## palladium diarsenide [Pa-3, No. 205], phosphorus substitutional on arsenic (PAs), sublattice concentration 1/16
PET-OMAD-S (machine-learned potential) results
energy of substitution: -0.1 eV

## Ge7Si [Cmm2, No. 35], aluminum substitutional on germanium (AlGe) (site 4 of 4), -1% biaxial strain in the (110) plane, 1/28 doping
PBEsol results
length of lattice vector a: 7.913 Å
lattice parameter b: 8.051 Å
lattice constant c: 5.595 Å
average of the 4 shortest interatomic distances from the doping site: 2.440 Å
atomic volume change ΔΩ/Ω0: 0.248 %

## Cd3ZnSe4 [Amm2]
Stillinger-Weber (force field) results
atomic volume: 26 A^3/atom

## KO3Br [R3m], (11-20) surface, 11.8 Å film
r²SCAN+D3(BJ)-ATM results
ionization potential: 6.8 eV

## (11-20) CLaLuO surface [R3m, No. 160], 7.1 Å slab
PBEsol results
γ_surf: 1.4 J/m2

## ZrTiP2Cl2 [Pm], sheet, 3 layers
HSE06 results
remark: doubtful: the run may have ended in a false, metastable or unconverged electronic or spin state
computed energy band gap: 1.1 eV

## BaSrO2 [P4/mmm], (110) surface, 8.2 Å film
HSE06@PBE results
ionization potential: 4.2 eV

## 3R-tungsten disulfide [R3m, No. 160], nanosheet, 3 monolayers
r²SCAN+rVV10 results
remark: doubtful
electron affinity (EA): 4.0 eV